{"compound": "YAuS2", "space_group": "R-3m", "system": "Y vacancy defect", "method": "r2SCAN+rVV10 with HSE06 band edges", "remark": "further charges may be stable", "zero phonon line (electron capture at charge -2) [eV]": 1.52, "relaxation energy (electron capture at charge -2) [eV]": 0.50, "mean phonon energy (electron capture at charge -2) [meV]": 25, "lower bound on the Huang Rhys factor (electron capture at charge -2)": 20.1, "classical barrier to nonradiative capture (electron capture at charge -2) [eV]": 0.51, "emission peak if radiative (electron capture at charge -2) [eV]": 1.02}
{"compound": "Sc2Mn2GeSiC", "space_group": "Cm", "system": "(001) surface, ending in Ge over Sc", "method": "r2SCAN", "work function [eV]": 4.37}
{"compound": "L12 ScAl3", "space_group": "Pm-3m", "system": "(110) surface, ending in half a plane of Al over ScAl", "method": "r2SCAN", "tensile surface stress averaged over directions [N/m]": 0.8}
{"compound": "MgCdTe2", "space_group": "Pmn21", "system": "(010) surface, ending in MgTe over MgTe, from the bulk band edges", "method": "r2SCAN+rVV10", "electron affinity [eV]": 3.83}